DFT results

Formula  Space group  Case  experimental value  Method  Remark  Result
InGaAsSb  R3m, rhombohedral  -  -  DFT (LDA)  -  bulk modulus 58 GPa
Sn3As4  Fd-3m  -  -  PBE+D3(BJ)  -  computed band gap 0.00 eV
HfSiC2  P63mc, hexagonal  under uniaxial strain of +3% in the [11-20] direction, other dimensions fixed  -  HSE06@PBE  -  computed band gap 2.00 eV
6H-SiC  P63mc, hexagonal  ε_biax = +2% in the (10-10) plane  unstrained SiC (cubic, F-43m): smallest direct gap = 6.0 eV (300 K)  GFN1-xTB (tight binding)  -  computed smallest direct gap 2.951 eV
Cd4GeS3Te2  I4mm, tetragonal  -  -  DFT (LDA)  -  computed band gap 0.00 eV
YCoGa5  P4/mmm, tetragonal  -  -  DFT (LDA)  -  volume 16.2 Å³/atom
TiNbN2  P4/mmm  +1.5% shear strain between [110] and [001]  -  PET-MAD-S 1.6 (machine-learned potential)  -  energy relative to the unstrained cell 0.572 meV/atom; shear stress 1.105 GPa
Zn6S4SeTe  P3m1  -  -  DFT (LDA)  -  volume 20.6 Å³/atom
murashkoite (FeP)  -  ε_biax = -0.5% in the (001) plane  -  PET-OMat-S (machine-learned potential)  -  energy relative to the unstrained cell 0.703 meV/atom; mean in-plane stress, positive in tension -2.000 GPa
InGaSeTe  R3m, rhombohedral  ε_biax = -3% in the (0001) plane  -  DFT (LDA)  -  lowest optical phonon at the zone centre (negative if imaginary) 41.71 cm⁻¹
Sr2HfSnO6  Fm-3m, cubic  2 GPa  -  DFT-PBE  doubtful  hole mass (harmonic mean over directions) 1.236 m_e
TaTiRu3Co3  P4mm, tetragonal  ε_biax = -3% in the (001) plane  -  PET-OMat-S (machine-learned potential)  -  energy relative to the unstrained cell 20.32 meV/atom; mean in-plane stress, positive in tension -8.993 GPa